{"formula": "Br8Hg3Pb", "sg": "C2/m", "xc": "r2SCAN+rVV10", "mean Bader effective charge QB of Pb [e]": 1.19, "mean Bader effective charge QB of Hg [e]": 0.74, "mean Bader effective charge QB of Br [e]": -0.43}